With r2SCAN on HSE06 geometries, we obtain for a B-on-Mg substitution paired with a B-on-Mg substitution in rock-salt MgO (charge -1, spin 1/2, about C2v symmetry, nucleus: O with 1 B at 1.44 Å and 4 Mg at 1.97 to 2.23 Å, 1.44 Å from the atom with the most spin, mean of 2 alike) (remark: in a test radical the isotropic part was over 25% off the all-electron value) an isotropic hyperfine parameter a for ¹⁷O of -8.28 MHz and an anisotropic ¹⁷O hyperfine coupling constant b (A∥ = a + 2b) of -6.89 MHz.

With r2SCAN meta-GGA, we obtain for a Zn atom (bonded to 3 O; to 4 O without the defect; 1.93 Å from the defect) at an O vacancy holding one H (charge -1; as H on metal; the missing O was bonded to 1 Ga and 3 Zn; nearest metals Zn at 1.7 Å, Ga at 1.9 Å, Zn at 1.9 Å, Zn at 2.0 Å and Zn at 3.5 Å) in amorphous Ga-Zn oxide (Ga:Zn = 1:2) (remark: not checked against measurements; a learned potential made the glass; it may ionize in a larger cell; metals trap two of the electrons, and in HSE06 such forms are almost never as stable as charge +1; without the cell's charged background, about 0.2 eV higher per unit of positive charge; with the core hole its sign may differ) a Zn 1s binding energy shift without final-state effects, relative to the Zn average in the defect-free film of 0.32 eV and an initial-state ΔBE(Zn 1s) vs. the same atom without the defect of 0.45 eV.

With HSE06 on r2SCAN geometries, we obtain for a Zn atom (neighbours O at 1.97, 2.00, 2.16 and 2.17 Å; H at 1.76 Å; nearest metal Zn at 2.66 Å; 1.76 Å from the defect) at an O vacancy holding one H (charge -1; as H on metal; the missing O was bonded to 2 In and 2 Zn; nearest metals Zn at 1.9 Å, In at 1.9 Å, Zn at 2.4 Å, In at 2.6 Å and Zn at 3.0 Å) in amorphous In-Zn-O with In:Zn = 1:2 (remark: such values missed their lab check; a learned potential made the glass; it may ionize in a larger cell; metals trap two of the electrons, and in HSE06 such forms are almost never as stable as charge +1; the sign means little, as η is near 1) a QCC C_Q for Zn-67 of 15.7 MHz and an electric field gradient asymmetry parameter of 0.98.

Calculations on a surface Si atom (bonded to 3 C, and to N of the adsorbate; level with the adsorbate-free surface's top heavy atom) beside intact adsorbed SiMe3(NMe2) on bare 4H-SiC(11-20) (adsorbed at a surface density of 0.93 × 10¹⁴ per cm²) with r2SCAN+rVV10 (remark: at best metastable, as a reacted form is lower) yield a minimum Si–C bond length of 1.80 Å, a maximum Si–C bond length of 1.93 Å and a d(Si–N_ads) of 1.99 Å.

With RPBE on r2SCAN geometries, we obtain for Bi on C's site in MoC [P-6m2] (remark: not checked against measurements) a heat of solution of bismuth (references: bulk Bi, diamond-phase carbon) of 9.82 eV.

With HSE06 hybrid DFT, we obtain for vacant Ga site near the interface of pseudomorphic Al0.25Ga0.75N on GaN(0001) (Al0.25Ga0.75N side, 1.6 Å from interface 1, adjacent GaN (0001) with Ga polarity, 4 N bonded site) (remark: one site in one model; the defect moves or rebonds away from this site) a spin-only total magnetic moment of the supercell, charge state +2 of 1 Bohr magnetons, a nearest N–N spacing across the vacancy for q = +2 of 1.43 Å and a largest Hirshfeld atomic magnetic moment, on N, in charge state +2 of 0.58 Bohr magnetons.

With optB88-vdW//rev-vdW-DF2, we obtain for SiH2Cl adsorbed on Si-terminated NbSi2(10-12) precovered with 16.9 Nb per nm² (1.53 nm² cell) (remark: the same calculation in rev-vdW-DF2 missed its lab check on clean surfaces; the surface itself rearranges; the layer rearranges into a lower form than its reference; an adsorbed state may be short-lived; the layer is metastable) a formation energy taking SiH4(g), HCl(g) and H2(g) as reference states of -2.98 eV and a change in adsorbate binding energy from the clean surface (positive = weakened, negative = strengthened) of -1.38 eV.

With r2SCAN meta-GGA, we obtain for Zn-site-doped ZnO (P63mc, [Hf]/([Hf]+[Zn]) = 6.25%, N_Hf = 2.6×10²¹ cm⁻³) (neutral dopants in a periodic supercell, lattice constants fixed at the undoped r2SCAN values, 3m site symmetry, without SOC) (remark: the same calculation in HSE06 missed its lab check; another form is close in energy, and other methods may prefer it) an increase in the optical gap ΔEg,opt (undoped host, rigid bands, equal electron density) of 2.746 eV, an electron effective mass from the plasma frequency (undoped host, rigid bands, same n) of 0.706 m₀ and a rigid-band unscreened plasma energy of the pristine host at equal electron density of 3.22 eV.